Calculated properties

DFT-r2SCAN gives interstitial O at the metastable form of the coincidence interface of C54 TiSi2(001) with N-terminated TiN(111) (one solute per 1.38 nm² of interface, 7:19 surface-cell match, rotation angle 4.2°, TiN under -3.1% and -3.6% in-plane strain, a shortest, c longest) (remark: not checked against measurements; an idealized interface, with no sites tried inside the TiN; the clean interface may be only metastable; the fracture surfaces are metastable; the host has moments that may be an artifact; the conductor would break within itself first) a bulk-to-free-surface segregation energy of an interstitial solute, bulk TiSi2 to TiSi2 fracture surface (negative ⇒ segregation favoured) of -5.04 eV. DFT-r2SCAN gives interstitial C at the metastable form of the coincidence interface of C54 TiSi2(001) with N-terminated wurtzite AlN(000-1) (one solute per 0.79 nm² of interface, 4:9 surface-cell match, rotation angle 0.1°, AlN under 2.5% and 1.9% in-plane strain, a shortest, c longest) (remark: not checked against measurements; an idealized interface, with no sites tried inside the AlN; the clean interface may be only metastable; the fracture surfaces are metastable; may not be fully relaxed; the conductor would break within itself first; includes a transfer of charge that parted faces wouldn't have) a ΔEFS of an interstitial solute, bulk TiSi2 site to AlN fracture surface (negative if bound) of -2.92 eV.